DFT results

tetragonal NiPdZn₂As₂ (P4̄m2); MACE-MPA-0 (machine-learned potential) (remark: doubtful: the cell and its end members may not have kept one structure); energy of mixing from NiZnAs and PdZnAs in the F-43m structure: -10.53 meV/atom